First-principles data

When BaGe7As3P9 [P1] is calculated with PBEsol, the formation energy is -0.2 eV per atom.

We ran r2SCAN on Cd6Sn2S4TeSe3 [Fmm2] and found that its formation energy is -0.6 eV per atom.